cubic LiAg₂Cd intermetallic (Fm3̄m, cubic) by DFT-PBE => volume 18.1 Å³ per atom
tetragonal Hf₂Ag intermetallic (I4/mmm, tetragonal) by SevenNet-0 (machine-learned potential) => volume 20.8 Å³ per atom
LaBiFe2O6 (P4/mmm) by MACE-MPA-0 (machine-learned potential) => volume 12.3 Å³ per atom
monoclinic zinc zirconium titanium oxide (Zn₂ZrTiO₆) (C2/m, monoclinic) by rigid-ion Morse (force field) => volume 12.4 Å³ per atom